Simulation summary

Ba2Ag2ThSe5 [C2/m] / r2SCAN+rVV10 / electron density of states mass 0.62 m_e / effective density of conduction states at 300 K 1.2e+19 per cm³ / distance to the next conduction band 0.92 eV / hole mass 0.76 m_e / hole density of states mass 0.89 m_e / effective density of valence states at 300 K 2.1e+19 per cm³
Ag3Pd2Mg3 [No. 189] / r²SCAN / colour CIELAB (L*) 88 / colour CIELAB (a*) 6 / colour CIELAB (b*) 13 / colour CIELAB (C*) 14
CdNi4Y [No. 216] / r²SCAN / nearest neighbours (Ni–Ni) 2.44 Å / nearest neighbours (Ni–Cd) 2.89 Å / nearest neighbours (Y–Ni) 2.89 Å
CuDySb2 [No. 129] / r²SCAN / interband ε2 (0.5 eV) 21 / interband ε2 (0.75 eV) 19 / interband ε2 (1 eV) 17 / interband ε2 (1.25 eV) 15 / interband ε2 (1.5 eV) 16 / interband ε2 (2 eV) 16
V2MnAg2Se6 [No. 12] / HSE06 / calculated band gap 0.00 eV
C18H12F4N2S2 [P21/c] / r2SCAN+rVV10 / quadrupole coupling size (S) 26.4 MHz / highest NQR line (S) 13.7 MHz
Mg6PtAu5 [Immm] / r²SCAN / states at the Fermi level per eV per atom of its element (Pt 5d) 0.21 / states at the Fermi level per eV per atom of its element (Au 5d) 0.049
Mg2Rh3Bi [P-3m1] / r²SCAN / states at the Fermi level 0.39 per eV per atom
RuV2C [No. 166] / r²SCAN / electrons per atom (filled shells, V 3d) 3.8 / band centre from the Fermi level (filled shells, V 3d) -2.88 eV / electrons per atom (filled shells, Ru 4d) 7.3 / band centre from the Fermi level (filled shells, Ru 4d) -2.73 eV / electrons per atom (filled shells, C 2p) 3.3 / band centre from the Fermi level (filled shells, C 2p) -4.80 eV
C7H3N2NaO6 [No. 152] / r2SCAN+rVV10 / formation energy -0.41 eV per atom
Tm3Pd4Ge4 [Immm] / r²SCAN / permittivity at 633 nm (ε1) 7.0 / permittivity at 633 nm (ε2) 16
CuP4O11 [No. 2] / HSE06 / sizes of the largest moments within atomic spheres (Cu) 0.83 μB
Nb2V3W [R-3m] / r²SCAN / nearest neighbours (V–V) 2.55 Å / nearest neighbours (V–W) 2.56 Å / nearest neighbours (Nb–V) 2.99 Å
Zr2Ni2Sn [P4/mbm] / r²SCAN / formation energy -0.59 eV per atom
NpRb5O6 [No. 12] / r²SCAN / bulk modulus 36 GPa
Ba3Fe2MoO9 [P-3m1] / r2SCAN+U / hole mass (in the ab plane) 1.2 m_e / hole mass (along c) 2.3 m_e
SnIn4Mg3 [No. 12] / r²SCAN / colour CIELAB (L*) 94 / colour CIELAB (a*) 0.00 / colour CIELAB (b*) 0.00 / colour CIELAB (C*) 0.00
Sr2ZrWO6 [P-1] / r2SCAN+U / electron density of states mass 1.2 m_e / effective density of conduction states at 300 K 3.4e+19 per cm³ / distance to the next conduction band of its spin 0.65 eV / hole mass 4.3 m_e / hole density of states mass 7.2 m_e / effective density of valence states at 300 K 4.9e+20 per cm³
SnInPbBr5 [No. 15] / r2SCAN+rVV10 / electrons per atom (filled shells, Sn 5s) 1.9 / band centre from the valence band top (filled shells, Sn 5s) -5.07 eV / electrons per atom (filled shells, Sn 5p) 1.5 / electrons per atom (filled shells, Br 4p) 5.4 / band centre from the valence band top (filled shells, Br 4p) -2.30 eV
Pt2Ni5Co2 [No. 12] / r²SCAN / states at the Fermi level per eV per atom of its element (Co 3d) 1.01 / states at the Fermi level per eV per atom of its element (Ni 3d) 0.99 / states at the Fermi level per eV per atom of its element (Pt 5d) 0.40
Ba4OI6 [No. 186] / r2SCAN+rVV10 / field gradient Vzz (O) 0.50 ×10²¹ V/m² / field gradient's asymmetry (O) 0.00 / quadrupole coupling size (O) 0.312 MHz / highest NQR line (O) 0.094 MHz
Sc6Pd2Si [P-62m] / r²SCAN / mean Bader basin volume (Sc) 13.6 Å³ / mean Bader basin volume (Pd) 34.4 Å³ / mean Bader basin volume (Si) 34.6 Å³
Sr2CeYCu2RuO10 [I4mm] / r2SCAN+U / electrons per atom (filled shells, Cu 3d) 9.2 / band centre from the valence band top (filled shells, Cu 3d) -3.92 eV / electrons per atom (filled shells, Ru 4d) 5.6 / band centre from the valence band top (filled shells, Ru 4d) -5.03 eV / electrons per atom (filled shells, O 2p) 5.0 / band centre from the valence band top (filled shells, O 2p) -3.11 eV
Ti3UBa4O12 [No. 139] / r2SCAN+U / hole mass (in the ab plane) 1.0 m_e
Al2AuPtTi2 [No. 187] / r²SCAN / site moments (Ti) 0.64 μB / site moments (Pt) 0.04 μB / site moments (Au) 0.03 μB
CoMg30CaO32 [No. 123] / r2SCAN+U shifted to the HSE06 gap / onset of direct absorption at 1 per μm 6.14 eV / calculated onset above band gap 1.50 eV / onset of direct absorption at 10 per μm 7.00 eV / direct absorption at 589 nm 0.00 per μm / efficiency of an ideal solar cell 0.5 μm thick by direct absorption 0.0 %
Tl2RbCsI8 [No. 82] / r2SCAN+rVV10 / volume 47.9 Å³ per atom
Mo3W3V2 [No. 71] / r²SCAN / field gradient Vzz (V) -0.75 ×10²¹ V/m² / field gradient's asymmetry (V) 0.24 / quadrupole coupling size (V) 0.941 MHz / highest NQR line (V) 0.201 MHz
VCrSe4 [No. 10] / r2SCAN+rVV10 / mean Bader basin volume (Cr) 10.1 Å³ / mean Bader basin volume (V) 9.7 Å³ / mean Bader basin volume (Se) 25.8 Å³
K2GeTe5 [No. 140] / r2SCAN+rVV10 / mean Bader charge (K) 0.79 e / mean Bader charge (Ge) 0.44 e / mean Bader charge (Te) -0.41 e
GaTi4N3 [P63/mmc] / r²SCAN / interband ε2 (3 eV) 9.6 / interband ε2 (5 eV) 9.5
Ta2O5 [No. 55] / r²SCAN / mean electron effective mass 0.76 electron masses